First-principles data

## Hf2PdP2 [P63/mmc]
DFT (PBEsol) results
remark: without LO-TO splitting
highest optical phonon frequency at Γ: 429 cm-1